DFT results

amorphous InGaZnO<sub>4</sub> with a low mass density of 4.75 g cm⁻³, In atom (bonded to 5 O; 3.13 Å from the defect) at interstitial H (charge -1; as a hydroxyl; nearest metals Ga at 2.3 Å, In at 2.6 Å, Zn at 3.0 Å, Ga at 3.1 Å and In at 3.1 Å) | r²SCAN (remark: not checked against measurements; a learned potential made the glass; metals trap two of the electrons, and in HSE06 such forms are almost never as stable as charge +1; without the cell's charged background, about 0.2 eV higher per unit of positive charge; with the core hole its sign may differ) | In 1s binding energy shift in the initial-state approximation, relative to the In mean in the pristine film -0.14 eV | defect-induced initial-state shift in the In 1s binding energy of the same atom -0.18 eV